First-principles data

Q: What does HISS give for Ag on the Si site (Ag_Si) in zinc silicate-II (1 out of 8)?
A: The calculated energy gap between occupied and unoccupied states is 2.685 eV, the M_tot per cell is 3 μ_B and the largest on-site spin moment is 0.763 μ_B.